DFT results

Compound & Space group & Functional & Orbital moment of the most magnetic atom in r2SCAN [μB] \\
\hline
MnCo2Ga3 & P4/mmm, No. 123 & r2SCAN with spin-orbit coupling in second variation & 0.005 \\